{"compound": "Ir7Rh3", "space_group": "C2/m", "system": "(010) surface, 7.6 Å film", "method": "MACE-MPA-0 (machine-learned potential)", "surface energy [J/m2]": 2.70}
{"compound": "TiVS3", "space_group": "P21/m, #11", "method": "r2SCAN", "density of states within about 0.2 eV of the Fermi level [states/eV per atom]": 0.541}
{"compound": "anti-CdCl2-type yttrium hypocarbide", "system": "neutral yttrium vacancy, 36-atom supercell, C-rich conditions", "method": "PBEsol", "formation energy [eV]": 3.03}
{"compound": "ordered Na0.75Li0.25BC", "space_group": "P-6m2, #187", "method": "WC", "remark": "doubtful: it includes the strain energy of another functional's geometry", "formation energy [eV/atom]": -0.12}
{"compound": "Mn3Fe4", "space_group": "I4mm, #107", "method": "PBEsol", "remark": "doubtful", "lowest optical phonon at the zone centre (negative if imaginary) [cm⁻¹]": 101.8}
{"compound": "TiPtNiZn", "space_group": "I-4m2, #119", "system": "tantalum atom occupying a titanium lattice site, 1/8 substitution", "method": "optB88-vdW", "remark": "doubtful: it includes the strain energy of another functional's geometry", "substitution energy [eV]": 1.02}
{"compound": "Pb7Se5Te2", "space_group": "C2/m", "system": "neutral Pb vacancy (site 4 of 4), 42-atom cell", "method": "PBEsol", "calculated widest gap near the Fermi level [eV]": 0.387, "calculated gap between filled and empty levels [eV]": 0.000}
{"compound": "In4As3PS4", "space_group": "Cm, #8", "method": "HSE06", "remark": "doubtful: it includes the strain energy of another functional's geometry", "formation energy [eV/atom]": -0.34}
{"compound": "molybdenum(III) bromide (MoBr3)", "space_group": "Pmmn, #59", "system": "iodine atom occupying a bromine lattice site (site 1 of 4), 1/24 substitution", "method": "LDA", "net spin moment of the cell [μB]": 0.000, "largest spin moment on one atom [μB]": 1.691}
{"compound": "Sc4AuSeS2", "space_group": "P2/m", "system": "neutral Se-on-S antisite (site 1 of 2), 32-atom cell", "method": "r2SCAN", "mean outward shift of the defect site's first shell of neighbours [Å]": 0.079, "largest shift of a host atom [Å]": 0.089}
{"compound": "ScTaO4", "space_group": "Pmn21", "system": "P substituting for O (site 2 of 4), 1 in 16", "method": "LDA", "net spin moment of the cell [μB]": 1, "largest spin moment on one atom [μB]": 0.721}
{"compound": "AuO", "space_group": "P21/c, #14", "method": "SCAN+rVV10", "calculated band gap [eV]": 0.29}
{"compound": "BiSb3S2Te4", "space_group": "Pm, #6", "system": "2D sheet, 2 monolayers", "method": "TASK", "remark": "doubtful", "ionization energy [eV]": 4.68}
{"compound": "Hf4CuZn3", "space_group": "P4/mmm, #123", "method": "rev-vdW-DF2", "density of states within about 0.4 eV of the Fermi level [states/eV per atom]": 0.733}
{"compound": "SrGe2O5", "space_group": "P-1, #2", "system": "neutral hydrogen interstitial, 48-atom supercell, elemental reference states", "method": "PET-OMat-S (machine-learned potential)", "formation energy [eV]": -0.01}
{"compound": "TiNbWN3", "space_group": "P-6, #174", "system": "neutral nitrogen vacancy, 36-atom supercell, elemental reference states", "method": "r2SCAN", "formation energy [eV]": 4.52}